| Crystal | Space group | Case | Theory | Remark | Result |
|---|---|---|---|---|---|
| amorphous HfO2 with 6.7 OH per nm² | - | full inhibitor layer of aniline (bound by aniline + OH* → C6H6N* + H2O), 1.19 nm² cell, 4.2 molecules per nm² | r²SCAN+rVV10 | one patch of a glass that a learned potential made; the full layer is unfavourable at 200 °C and 100 Pa | diameter of the largest hole left once the weakest-bound molecule is removed 2.3 Å; van der Waals footprint of the molecules as a fraction of the surface area 0.95; maximum opening diameter 1.2 Å; ⟨z_top⟩ of the adsorbed molecules relative to the surface 4.2 Å |
| sinoite (disilicon dinitride oxide) | - | bismuth substitutional on silicon, charge +1, atom: Si with 1 O at 1.62 Å and 3 N at 1.70 to 1.73 Å, 3.1 Å from the defect | HSE06 ΔSCF on r²SCAN geometries | such values missed their lab check; the frozen core may make Si's shifts 10 to 20% too large | Si 2p core-level shift relative to the perfect crystal 0.74 eV |
| the gas-phase dissociative electron attachment e⁻ + TiH → Ti⁻ + H | - | - | r²SCAN-D4//ωB97X-D3(BJ) | not checked against measurements | thermodynamic energy threshold E_thr at 0 K 2.16 eV |
| gas-phase ion-pair formation e⁻ + NHiPr → iPr⁺ + NH⁻ + e⁻ | - | parent molecule: isopropylaminyl radical | PBE0-D3(BJ)//ωB97X-D3(BJ) | not checked against measurements | thermodynamic energy threshold E_thr at 0 K 10.41 eV |
| gas-phase ion-pair formation e⁻ + CoCp(CO)2 → CoCp(CO)⁻ + CO⁺ + e⁻ | - | - | ωB97M-V//ωB97X-D3(BJ) | not checked against measurements; the double hybrid and the other functionals disagree; spin-contaminated | thermodynamic energy threshold E_thr at 0 K 14.49 eV |
| isolated neutral Si–Cl atom pair | - | sign convention: + for a positive Cl end, state: lowest found | scalar-relativistic r²SCAN | - | dipole moment with the atoms 0.9 Å apart 3.81 D; dipole moment with the atoms 1 Å apart 3.61 D; dipole moment with the atoms 1.1 Å apart 3.46 D; dipole moment with the atoms 1.2 Å apart 3.29 D; dipole moment with the atoms 1.3 Å apart 3.05 D; dipole moment with the atoms 1.4 Å apart 2.75 D |
| solid Zr(C7H7)2Cl2 (C7H7 has SMILES C=Cc1cc[cH-]c1) | - | molecular crystal, space group C2/c, 2 formula units per primitive cell | PBE0-D4//rev-vdW-DF2 | the same calculation in rev-vdW-DF2 missed its lab check on differences between like compounds | ΔE_sub (static, no vibrations) 119.0 kJ mol⁻¹; molar sublimation enthalpy Δ_subH_m(298 K) 114.3 kJ mol⁻¹; DFT-D4 dispersion term in the electronic sublimation energy 111.0 kJ mol⁻¹ |
| formation of adsorbed cyclopentadiene and H* from cyclo[CH2CH2CHCHCH]* on Ru(0001) | - | - | rev-vdW-DF2 | not checked against measurements | Δ_rE for separately adsorbed species -0.49 eV |
| CH2C(N)N adsorbed on the Ni/Si termination of NiSi(111) | - | - | rev-vdW-DF2 | - | shortest adsorbate-to-substrate C–Si bond distance 1.95 Å; shortest adsorbate-to-substrate N–Si bond distance 1.78 Å; shortest adsorbate-to-substrate N–Ni bond distance 1.95 Å; r_max(C–H), adsorbate-internal bonds 1.10 Å; C–C bond length in the adsorbate 1.47 Å; r_max(C–N), adsorbate-internal bonds 1.38 Å |
| isolated neutral Cu–La atom pair | - | ΔE = E_pair − ΣE_atom, lowest electronic state identified | scalar-relativistic CCSD(T) | not checked against measurements | E_int at R = 1 Å 155.0 eV; E_int at R = 1.1 Å 95.93 eV; E_int at R = 2.2 Å -0.911 eV |
| the gas-phase ion-pair formation e⁻ + AlH(NH2) → Al(NH2)⁺ + H⁻ + e⁻ | - | - | CCSD(T)//ωB97X-D3(BJ) | not checked against measurements | thermodynamic energy threshold E_thr at 0 K 9.50 eV |
| vapor-phase conversion of RhCl(CO)2 and AlH3 into RhH(CO)2 and AlH2Cl by exchange of ligands | - | - | transition-state theory with Eckart tunneling on r²SCAN-D4//ωB97X-D3(BJ) | not checked against measurements; in ωB97M-V at 300 °C it's limited by collisions, so only an upper bound; overstated, as the saddle lies below the reactants; the pair may be trapped as a complex | common logarithm of the high-pressure limiting rate coefficient in cm³ molecule⁻¹ s⁻¹ at 100 °C -9.4; common logarithm of the high-pressure limiting rate coefficient in cm³ molecule⁻¹ s⁻¹ at 200 °C -9.3; common logarithm of the high-pressure limiting rate coefficient in cm³ molecule⁻¹ s⁻¹ at 300 °C -9.3; common logarithm of the high-pressure limiting rate coefficient in cm³ molecule⁻¹ s⁻¹ at 400 °C -9.2 |
| Ge-substituted Pca2₁ Hf0.5Zr0.5O2, 6.25% of cation sites | - | (001) film, -3% biaxial strain, one Hf15Zr15Ge2O64 SQS, lowest-barrier unconstrained switching path found, 32 f.u. | HSE06 on r²SCAN+rVV10 geometries | not checked against measurements | ferroelectric switching barrier 15.4 meV per formula unit |
| clean AlN(10-10) surface | - | etch step *AlCl + HCl(g) → *AlCl-Cl + H (on 1 N) (HCl splitting its H-Cl bond; once the site has reacted with 1 HCl), supercell cross-section 0.93 nm² | RPBE//r²SCAN+rVV10 | not checked against measurements; a barrierless path may exist; a higher saddle may lie on the way; the saddle covers only a later part of the step | kinetic barrier from the starting point of the reaction pathway 0.31 eV; transition-state energy minus the sum of the isolated reactant energies -2.25 eV |
| osmium | P6_3/mmc | suspended 1.24 nm diameter [0001]-oriented nanowire, 37 atoms/cell, 300 K, I ∥ wire axis, site-projected within atomic spheres | r²SCAN | magnetic here, unlike the bulk, perhaps spuriously; functionals differ widely on its moments; the k-mesh may miscount a channel | ballistic conductance projected onto the under-coordinated atoms, normalised to the total 72.0 % |
| H at the Ru(0001)/TiN(111) coincidence interface with Ti-terminated TiN | - | area per solute 1.01 nm², supercell with 16:13 surface cells, rotation angle 13.9°, in-plane strains in TiN of 0.3% and 0.3% | r²SCAN | not checked against measurements; an idealized interface, with no sites tried inside the TiN; the conductor would break within itself first | ΔE_FS of an interstitial solute, bulk Ru site to TiN fracture surface (negative if bound) -1.64 eV |